{"formula": "CaTc2P2", "sg": "I4/mmm", "xc": "PBEsol, from the Fermi surface", "⟨ħω_p⟩ [eV]": 3.94}
{"formula": "LuPbBi", "sg": "P4/nmm, No. 129", "xc": "r²SCAN+rVV10, from the Fermi surface", "⟨ħω_p⟩ [eV]": 5.05}
{"formula": "Ni2Po2Br", "sg": "R-3m, No. 166", "xc": "r²SCAN, from the Fermi surface", "⟨ħω_p⟩ [eV]": 3.25}
{"formula": "beta-AuSe", "sg": "C2/m", "xc": "r²SCAN, from the Fermi surface", "⟨ħω_p⟩ [eV]": 1.36}